* RaSrTi2O6 [I4mm]: r²SCAN+rVV10 net magnetization 0.00 μ_B/atom
* LiNbO3-type zinc metastannate [No. 161]: r²SCAN net magnetization 0.00 μ_B/atom
* Sc2Mg3Ag3 [R3m]: r²SCAN net magnetization 0.00 μ_B/atom
* orthorhombic LiLa4AlO8 [No. 65]: HSE net magnetization 0.00 μ_B/atom
* SrMg14ZnO16 [P4/mmm]: HSE net magnetization 0.00 μ_B/atom
* rhombohedral Cs2Rh2Sn [No. 166]: r²SCAN+rVV10 (remark: the magnetic order is undecided) net magnetization 0.08 μ_B/atom
* Magnéli phase V5O9: r²SCAN+rVV10 net magnetization 0.50 μ_B/atom
* hexagonal LiMgIn [No. 194]: r²SCAN net magnetization 0.00 μ_B/atom